Computed values

HSE06-D3(BJ)//r²SCAN+rVV10 with a CCSD(T) cluster correction gives the etch step (*Si)(*SiH)2SiF + HF(g) + HF(g) → (*SiH)2SiF2 + *SiH + HF(g) (HF breaking the Si-Si back bond, with a second HF as the proton's relay) on Si(110), with one H on each top Si atom (1.25 nm² cell) (remark: r2SCAN+rVV10 missed its lab check on barriers) an activation energy from the adsorbed state of 2.12 eV, an ETS (relative to separated reactants) of 1.52 eV and a reverse barrier from an intermediate of 2.68 eV.
r²SCAN+rVV10 predicts that the ligand transfer F* + SiHCl(CH3)2 → Cl* + SiHF(CH3)2, which hands Cl to a top Zn atom (originally bonded to 4 F and 1 O) on fluorinated wurtzite ZnO(10-10), with 11.9 F per nm² (1.34 nm² cell) (remark: this method missed its lab check on barriers; a lower path may exist; the surface is metastable, as it has a lower form) has an activation energy from the adsorbed state of 0.52 eV, an ETS relative to the separated reactants of -0.11 eV, a transition-state energy relative to the adsorbed products of 0.97 eV and an overall barrier height with desorption, max(Ej − Ei) for state j after state i of 0.52 eV.